{"compound": "Hf2Si2O5N2 glass", "system": "reaction Hf-N + NH3 → Hf-NH2 + H-N of one molecule with one Hf-N bond, at one 2.01 Å bond picked for a low transition state and for a low product, with the attacked Hf bonded to 4 O and 2 N, and the leaving N to 2 Si and 1 Hf at angles of 121° and 138° to the bond", "method": "rev-vdW-DF2 on r2SCAN+rVV10 geometries", "remark": "barely checked against measurements; a learned potential made the glass; other bonds change too; probably about 0.2 eV too low, to judge by coupled cluster on molecules; the search is unsure in glasses with a metal; the attacked bond doesn't fully break; a higher saddle may lie on the way", "relative TS energy ΔE_TS (w.r.t. the gas-phase reactant and guest-free glass) [eV]": -0.10}